DFT results

Y diffusion in bulk Rh by r2SCAN (remark: this method missed its lab check) => substitutional Y energy relative to the most stable Y site there 0.00 eV, relative energy of the substitutional Y–vacancy pair on Rh sites, referenced to the most stable Y state there 1.33 eV